DFT results

Formula & Symmetry & Theory & Remark & ΔH_mix relative to NaLiNb₂O₆ (R3) and NaLiTa₂O₆ (R3) [meV atom⁻¹] \\
\hline
NaLiTaNbO₆ & R3 & PBEsol & - & 1.171 \\
Na₂Li₂Ta₃NbO₁₂ & R3 & PBE & doubtful: it includes the strain energy of another functional's geometry & 1.464 \\